Simulation summary

* Fm-3m NdS(100)/P63mc CuI(10-10) contact: r2SCAN+rVV10 with HSE06 band edges (remark: this method failed a lab check: a barrier's change between two metals on one substrate; 4f levels left out) electron barrier 0.75 eV, hole barrier 1.85 eV
* I4/mmm Ba2SnO4(001)/Pn-3m SiC2N4(100) heterojunction: r2SCAN+rVV10 with HSE06 band edges valence offset (film less substrate) -0.09 eV, conduction offset (film less substrate) -1.23 eV
* PdSi on ZnSe(110): r2SCAN meta-GGA interface energy 0.99 J/m²
* P3121 Te(10-10) on P-3m1 HfS2(0001): r2SCAN+rVV10 work of separation 0.23 J/m², shortest distance across 3.34 Å, interface dipole -0.28 eV
* I41/amd TiO2(112) on top of P63mc ZnO(11-20): r2SCAN+rVV10 work of separation 1.63 J/m², shortest distance across 1.91 Å, interface dipole 1.20 eV
* Fm-3m NiSi2(111) on top of P-3m1 SnSe2(0001): r2SCAN+rVV10 (remark: this method failed a lab check: work of separation) work of separation 0.78 J/m²
* Ti-terminated TiB2(0001)/Cu(111) interface: r2SCAN+rVV10 work of separation 4.37 J/m², work of adhesion (at most twice the metal's surface energy) 3.71 J/m², contact angle 0 degrees, spacing 2.21 Å
* I4/mmm TaNi2(110) on P-3m1 TiS2(0001): r2SCAN+rVV10 shortest distance across 2.28 Å, interface dipole -1.02 eV